DFT results

When AuCuCd4Sn4 (C2) is calculated with PBE, the avg. 1NN shell distance (Cd site) is 3.294 Å.